{"compound": "CaMg2Ge2", "space_group": "I4/mmm", "method": "r²SCAN", "B_0 [GPa]": 55}
{"compound": "CoSnO3", "space_group": "R-3", "method": "TPSS", "maximum site-projected spin moment [μ_B]": 2.628}
{"compound": "Ta6NbWC4N4", "space_group": "Fmm2", "system": "+2% uniaxial strain along [010]", "method": "HSE06", "calculated band gap [eV]": 0.00}
{"compound": "Ru5Al6", "space_group": "Immm", "method": "r²SCAN+rVV10", "electronic density of states near the Fermi level (within about 0.4 eV) [states/eV per atom]": 0.673}
{"compound": "Nb3Si2", "space_group": "P4/mbm", "system": "-1% biaxial strain parallel to (110)", "method": "PET-OMat-S (machine-learned potential)", "energy relative to the unstrained structure [meV atom⁻¹]": 3.297, "average in-plane normal stress (+ tensile, − compressive) [GPa]": -3.331}
{"compound": "LiMgFeO3", "space_group": "Imm2", "method": "r²SCAN", "longest O bond length in the first coordination shell [Å]": 2.232}
{"compound": "Li2ZnBr2I2", "space_group": "P1", "system": "-1% uniaxial strain parallel to [010]", "method": "PBEsol", "volume per atom [Å³ per atom]": 30.0}
{"compound": "K2Hf2O5", "space_group": "C2/m", "method": "PBEsol", "remark": "doubtful: two programs disagree under PBEsol", "median photon energy hν for optical transitions [eV]": 8.782}